First-principles data

Task: estimate the HSE06 result for CrAsSe (space group Pca21) (spins 90° spiral) (remark: doubtful: the k-mesh, or the interpolation on it, may be too coarse).
Answer: relative energy (ferromagnetic start = 0) 43.49 meV per Cr atom

Task: estimate the LDA result for orthorhombic CrPdO4 (space group No. 65) (spins up-up-down) (remark: doubtful: it includes the strain energy of another functional's geometry).
Answer: relative energy (ferromagnetic start = 0) 9.536 meV per Cr atom

Task: estimate the LDA result for rhombohedral Zn3Cr3O8 (space group No. 166) (spins 120° order) (remark: doubtful: the smearing may have much effect on the result).
Answer: relative energy (ferromagnetic start = 0) 15.85 meV per Cr atom

Q: What does PBEsol give for RuCrSb2 (space group Pmc21) (spins 90° spiral) (remark: doubtful)?
A: The relative energy (ferromagnetic start = 0) is 53.66 meV per Cr atom.

Task: estimate the rVV10 result for monoclinic CdCr2C (space group No. 8) (spins 120° spiral) (remark: doubtful: it includes the strain energy of another functional's geometry).
Answer: relative energy (ferromagnetic start = 0) 0.236 meV per Cr atom

Q: What does SCAN0 give for CsCrSb2S7 (space group C2) (spins up-up-down) (remark: doubtful: the differences between the cells may be largely numerical noise or rounding)?
A: The relative energy (ferromagnetic start = 0) is -0.033 meV per Cr atom.

Q: What does PBEsol give for rhombohedral Cr3Ta4C7 (space group No. 146) (spins 120° order) (remark: doubtful)?
A: The relative energy (ferromagnetic start = 0) is -11.80 meV per Cr atom.

Task: estimate the PBEsol result for orthorhombic Al2Ni3Cr (space group No. 65) (spins up-up-down) (remark: doubtful).
Answer: relative energy (ferromagnetic start = 0) 90.89 meV per Cr atom

Q: What does HSE06 give for CrNiSi (space group Pnma) (spins up-up-down-down) (remark: doubtful: it includes the strain energy of another functional's geometry)?
A: The relative energy (ferromagnetic start = 0) is 169.1 meV per Cr atom.

Q: What does PBEsol give for BaCrF6 (space group Fm-3m) (spins up-up-down) (remark: doubtful: the smearing may have much effect on the result)?
A: The relative energy (ferromagnetic start = 0) is 4.435 meV per Cr atom.

Task: estimate the LDA result for hexagonal RhCrAs (space group No. 189) (spins up-up-down) (remark: doubtful).
Answer: relative energy (ferromagnetic start = 0) -70.42 meV per Cr atom

Task: estimate the LDA result for Ag2CrO2 (space group P-3m1) (spins up-up-down) (remark: doubtful).
Answer: relative energy (ferromagnetic start = 0) 17.84 meV per Cr atom

Q: What does r2SCAN give for hexagonal Pt3Cr (space group No. 194) (spins up-up-down-down) (remark: doubtful)?
A: The relative energy (ferromagnetic start = 0) is -66.13 meV per Cr atom.

Q: What does BLYP give for monoclinic NbTi2CrN4 (space group No. 8) (spins 120° spiral) (remark: doubtful: it includes the strain energy of another functional's geometry)?
A: The relative energy (ferromagnetic start = 0) is 47.82 meV per Cr atom.

Q: What does HSE06 give for monoclinic Ti2CrTe4 (space group No. 12) (spins up-up-down) (remark: doubtful)?
A: The relative energy (ferromagnetic start = 0) is 5.749 meV per Cr atom.

Task: estimate the r2SCAN result for cubic Rh3Cr (space group No. 221) (spins tetrahedral) (remark: doubtful).
Answer: relative energy (ferromagnetic start = 0) 125.0 meV per Cr atom